First-principles data

Sc2YN3 (Immm, No. 71); rev-vdW-DF2; mean atomic volume: 12 Å^3/atom
Cs2Ge2Br3I3 (Pmmm, No. 47), under an applied pressure of 1 GPa; MACE-MPA-0 (machine-learned potential); mean atomic volume: 38 Å^3/atom